Calculated properties

| formula | space group | system | theory | remark | result |
|---|---|---|---|---|---|
| CdMo6S8 | R-3 | r2SCAN structure | PBEsol + Boltzmann transport with a constant mean free path | the same calculation in r2SCAN missed its lab check | weak-field ordinary Hall coefficient at 295 K with the magnetic field along the a axis 1.87 ×10⁻¹⁰ m³/C; low-field ordinary Hall coefficient R_H at 295 K for B ∥ c -6.45 ×10⁻¹⁰ m³/C; direction-averaged ordinary low-field Hall coefficient R_H at 295 K (negative for electrons) -0.907 ×10⁻¹⁰ m³/C |
| Pca21-phase ZrO2 doped with 3.12% La and 3.12% Gd (cation-site basis) and containing 1.56% compensating O vacancies (O-site basis) | - | fully relaxed, one Zr30LaGdO63 SQS, uniform shift-across (SA) switching path through Pbcm, O passing through the cation planes | HSE06 on r²SCAN+rVV10 geometries | 4f levels left out | computed energy band gap (at the transition state) 4.8 eV |
| Si-terminated fluorite NiSi2(111) under a thin melt-quenched TaN layer | - | 151 Å² surface cell, crystal cut with its topmost layer 0.78 Å above the adjacent (Ni) layer, covered by 44 atoms/nm², mean of 2 samples | r2SCAN | not checked against measurements; a learned potential made the layer | fraction of reflected electrons with conserved in-plane wavevector 0.49; interband reflection fraction for electrons 0.39 |
| Al3Sc (scandium trialuminide) | Pm-3m | substitutional Ti impurity at the Al site | r2SCAN | it's magnetic in only some functionals | defect relaxation volume (216-site supercell) 6.2 Å3; minimum interatomic distance between the defect atom and Al 2.86 Å; net atomic charge of the Ti defect atom from Bader analysis 0.70 e; local magnetic moment of the Ti defect atom, positive when parallel to the cell's total moment 1.25 μ_B |